Crystal, Symmetry, System, Functional, Remark, Result, expt.
VLi₆Br₄Cl₄, "I4/mmm, No. 139", -, DFT (PBEsol), doubtful: it includes the strain energy of another functional's geometry, formation energy referenced to the Fm-3m phases of Li₆VCl₈ and Li₆VBr₈ 11.52 meV per atom, -
IrTiSi₂, "P2₁/m, No. 11", "neutral titanium-on-silicon antisite defect (6-fold site), 32 atoms/cell", DFT (PBE), -, average DOS within approximately ±0.4 eV of the Fermi level 0.546 states/eV per atom, -
(11-20)-oriented AlGaAsSb surface, "P3m1, No. 156", film 4.2 angstroms in thickness, hybrid DFT (HSE06), -, calculated Eg 2.27 eV, -
Fe (elemental iron), "Fm-3m, No. 225", "(111) surface plane, film 3.9 angstroms in thickness", WC, doubtful: it includes the strain energy of another functional's geometry, specific surface energy 2.89 J/m^2, Fe (phase not stated): mean surface energy = 2.1 J/m² (generally measured just below melting point)